compound & space group & system & method & result \\
\hline
monoclinic ZrSn3S8 & P2/m & 2D form, 1 layer & r2SCAN+rVV10 & electron affinity χ 5.84 eV \\
GeSi3C4 & P3m1 & As substituting for C (site 4 of 4), 1 in 16 & PBEsol & energy of substitution 3.58 eV \\
rhombohedral Sc2Te3 & R-3m & 2D form, 3 layers & PBE+D3(BJ) & cleavage energy 0.44 J/m2 \\
trigonal NbGe2 & P3_212 & - & WC & electronic density of states near the Fermi level (within about 0.4 eV) 0.351 states/eV per atom \\